Simulation summary

crystal & symmetry & case & theory & remark & result \\
\hline
monoclinic CuGeSe$_3$ & C2/m & - & r2SCAN+rVV10 & - & field gradient Vzz (Cu) -2.76 ×10²¹ V/m²; field gradient's asymmetry (Cu) 0.11; quadrupole coupling size (Cu) 14.7 MHz; highest NQR line (Cu) 7.36 MHz; field gradient Vzz (Ge) -1.62 ×10²¹ V/m²; field gradient's asymmetry (Ge) 0.16 \\
monoclinic rubidium uranium sulfide RbUS$_4$ & C2/c & - & r2SCAN+rVV10 & - & distance to the next valence band of its spin 0.00 eV \\
tetragonal calcium iridium indium germanide Ca$_2$Ir$_4$InGe$_3$ & P-4m2 & - & r2SCAN & - & formation energy -0.62 eV/atom \\
RhSb2O6 & P42/mnm & - & r2SCAN & - & interband ε2 (0.5 eV) 6.4; interband ε2 (0.75 eV) 11; interband ε2 (1 eV) 7.8; interband ε2 (1.25 eV) 3.5; interband ε2 (1.5 eV) 3.3; interband ε2 (2 eV) 2.9 \\
hexagonal La-Pd-Hg compound LaPdHg & P-62m & - & r2SCAN & - & absorption of a small sphere in water (400 to 700 nm) 20 μm²/μm³; absorption of a small sphere in water (700 to 1350 nm) 6.6 μm²/μm³ \\
La2Pd4CuP3 & P-4m2 & - & r2SCAN & - & reflectance (450 nm) 41 %; reflectance (550 nm) 41 %; reflectance (633 nm) 45 %; reflectance (650 nm) 45 % \\
trigonal rhodium silicide RhSi$_4$ & P3$_1$21 & - & r2SCAN & - & resistivity times mean free path along worst axis 32.5 ×10⁻¹⁶ Ω m² \\
rhombohedral KLaPo$_2$ & R-3m & - & r2SCAN+rVV10 & - & nearest neighbours (La–Po) 3.31 Å; nearest neighbours (K–Po) 3.58 Å \\
Ti2Fe3 & I4/mmm & - & r2SCAN & - & resistivity times mean free path along worst axis 14.0 ×10⁻¹⁶ Ω m²; spin polarisation of current 1 % \\
hexagonal indium tantalum selenide InTaSe$_2$ & P-6m2 & - & r2SCAN & - & band centre from the Fermi level (filled shells, Se 4p) -3.77 eV \\
Zn9Ga2Al & P4/mmm & - & r2SCAN & - & permittivity at 633 nm (ε1) -27; permittivity at 633 nm (ε2) 11 \\
orthorhombic Fe$_2$ScO$_2$(BO$_3$) & Pbam & - & r2SCAN+U & - & magnetisation 0.49 T \\
orthorhombic vanadium nickel boride VNiB & Cmcm & - & r2SCAN & - & formation energy -0.58 eV/atom \\
monoclinic CuMg(SO$_4$)$_2$ & P2$_1$/c & - & r2SCAN & - & elastic constant (C44) 52.3 GPa; elastic constant (C55) 49.7 GPa; elastic constant (C66) 50.9 GPa; elastic constant (C15) -25.6 GPa; elastic constant (C25) -7.1 GPa; elastic constant (C35) -24.2 GPa \\
tetragonal strontium yttrium germanide SrY$_2$Ge$_2$ & P4/mbm & - & r2SCAN & - & mean interband ε2 from 800 to 2500 nm 17 \\
monoclinic thallium yttrium actinium selenide Tl$_3$YAc$_2$Se$_6$ & C2/m & - & r2SCAN+rVV10 & - & energy above hull 31 meV/atom; cohesive energy 4.56 eV/atom; density 7.04 g/cm³; formation energy with spin-orbit coupling -1.579 eV/atom \\
cubic V-Fe compound V$_3$Fe$_5$ & Im-3m & - & r2SCAN & - & colour CIELAB (L*) 77; colour CIELAB (a*) 2; colour CIELAB (b*) -1; colour CIELAB (C*) 2 \\
tetragonal Sr-Rh-Zn-Sn compound Sr$_2$Rh$_3$ZnSn$_4$ & P-4m2 & 119Sn nuclear gamma resonance (NGR) spectrum & r2SCAN & - & mean isomer shift against CaSnO3 or SnO2 1.76 mm/s \\
tetragonal manganese palladium antimonide MnPd$_{15}$Sb$_4$ & P4/mmm & - & r2SCAN & - & states at Fermi level with spin-orbit coupling 0.41 per eV per atom \\
tetragonal thallium samarium molybdenum oxide TlSmMo$_2$O$_8$ & P4/nnc & - & HSE06 & 4f levels left out & calculated band gap 4.56 eV \\
monoclinic rubidium calcium copper fluoride Rb$_3$CaCu$_2$F$_9$ & C2 & - & r2SCAN+U & - & volume 15.1 Å³/atom \\
tetragonal lanthanum nickel rhodium silicide LaNiRhSi$_2$ & P4/nmm & - & r2SCAN & - & mean Bader basin volume (La) 19.7 Å³; mean Bader basin volume (Ni) 15.1 Å³; mean Bader basin volume (Rh) 18.9 Å³; mean Bader basin volume (Si) 14.9 Å³ \\
orthorhombic La-Ir-Au compound La$_4$Ir$_2$Au & Pnma & - & r2SCAN & - & calculated band gap 0.00 eV \\
Tl3PaSe4 & Cmmm & - & r2SCAN+rVV10 & - & volume 30.8 Å³/atom \\
tetragonal Pd-Au-Zn compound Pd$_2$AuZn$_5$ & I4/mmm & - & r2SCAN & - & interband ε2 (0.5 eV) 186; interband ε2 (0.75 eV) 61; interband ε2 (1 eV) 32; interband ε2 (1.25 eV) 18; interband ε2 (1.5 eV) 11; interband ε2 (2 eV) 4.9 \\
hexagonal lanthanum nickel palladium germanide La$_2$NiPdGe$_2$ & P-6m2 & - & r2SCAN & - & colour CIELAB (L*) 71; colour CIELAB (a*) 7; colour CIELAB (b*) 5; colour CIELAB (C*) 8 \\
tetragonal lanthanum ruthenium rhodium antimonide La$_2$RuRh$_3$Sb$_4$ & P-4m2 & - & r2SCAN & - & interband ε2 (0.5 eV) 48; interband ε2 (0.75 eV) 30; interband ε2 (1 eV) 25; interband ε2 (1.25 eV) 24; interband ε2 (1.5 eV) 18; interband ε2 (2 eV) 16 \\
tetragonal ordered KMg$_{0.5}$Cd$_{0.5}$Sb & P-4m2 & - & r2SCAN+rVV10 & - & hole mass (in the ab plane) 0.31 m_e \\
rhombohedral Rb$_3$(B$_{12}$H$_{12}$)I & R-3m & - & r2SCAN & - & distance to the next valence band 0.00 eV \\
orthorhombic SrCaZnSbP & Cmc2$_1$ & - & r2SCAN+rVV10 & - & electrons per atom (filled shells, Zn 3d) 10; band centre from the valence band top (filled shells, Zn 3d) -7.61 eV; electrons per atom (filled shells, Sb 5s) 1.8; band centre from the valence band top (filled shells, Sb 5s) -9.30 eV; electrons per atom (filled shells, Sb 5p) 4.8; band centre from the valence band top (filled shells, Sb 5p) -2.23 eV \\
rhombohedral bismuth hafnium telluride BiHfTe & R-3m & - & r2SCAN+rVV10 & - & colour CIELAB (L*) 76; colour CIELAB (a*) 2; colour CIELAB (b*) 4; colour CIELAB (C*) 5 \\
monoclinic silver copper bromide Ag$_3$CuBr$_6$ & P2$_1$/c & - & r2SCAN+rVV10 & - & formation energy -0.38 eV/atom \\